Simulation summary

r2SCANh run on TiClI3 [P63mc], pressure: 3 GPa finished: computed band gap Eg = 2.35 eV
DFT-PBEsol run on SrCaAu2Zn [Imm2] finished: mean atomic volume = 23.8 Å^3/atom
HISS+SOC run on Pd2CuAs [Fm-3m] finished: computed band gap Eg = 0.00 eV
vdW-DF3-opt1 run on Cs2Te5 [C2/m] finished: hole effective mass (harmonic mean over directions) = 0.413 m₀
PET-OMat-S+D3(BJ) (machine-learned potential) run on Bi2OS2 [P4/nmm], [001]–[100] shear strain: +2.25% finished: softest optical mode frequency at q = 0 (negative if unstable) = 24.96 1/cm
PET-OMat-S (machine-learned potential) run on MoCo2B2 [I4/mmm] finished: mean atomic volume = 9.3 Å^3/atom
optB88-vdW run on BaSrAu2Si4P6 [Pm] finished: mean atomic volume = 23.2 Å^3/atom
DFT-PBEsol run on LuMoO4Br [P-1] finished: softest optical mode frequency at q = 0 (negative if unstable) = 46.26 1/cm
hybrid DFT (HSE06) run on CsPSSe2 [Immm], [100] axis strained by +1.6%, remaining dimensions unchanged (remark: without LO-TO splitting) finished: maximum zone-center phonon frequency (no LO-TO splitting) = 530 1/cm
hybrid DFT (HSE06) run on VCo3Al2 [P4/mmm], +2.4% uniaxial strain along [001] (remark: doubtful) finished: mean atomic volume = 12.0 Å^3/atom
hybrid DFT (HSE06) run on AgPbF6 [P-1], cell parameters taken from AgSnF6 finished: electronic density of states near the Fermi level (within about 0.2 eV) = 0.366 states/eV per atom
DFT-PBEsol run on TiNbCo6 [P4/mmm] finished: electronic density of states near the Fermi level (within about 0.2 eV) = 1.177 states/eV per atom, spin polarization ratio near the Fermi energy = -47.47 %, GH = 95.22 GPa, modulus of elasticity (Hill average) = 249.3 GPa, stiffness matrix element C11 = 296.7 GPa, stiffness matrix element C12 = 188.8 GPa